{"compound": "Cd4SSe3", "space_group": "Pmmm", "method": "HSE06", "volume [A^3/atom]": 22.3}
{"compound": "Ba1 Bi2 Mn2", "space_group": "I4/mmm", "system": "at 0.5 GPa", "method": "SOGGA", "volume [A^3/atom]": 26.5}
{"compound": "Co2 La1 Si1 Sn1", "space_group": "I4mm", "method": "PBEsol", "volume [A^3/atom]": 17.7}
{"compound": "TlCdRhF6", "space_group": "P312", "method": "HSE06", "volume [A^3/atom]": 18.7}